CsSnH in P21/m was studied in GGA-PBEsol (remark: without LO-TO splitting), where its highest Γ-point phonon frequency equals 1497 cm-1.